Q: What does vdW-DF3-opt2 give for AuGaTeSe (I212121) (remark: doubtful: the cell and its end members may not have kept one structure)?
A: The AuGaTe2–AuGaSe2 mixing energy (I-42d endmembers as reference) is 15.81 meV per atom.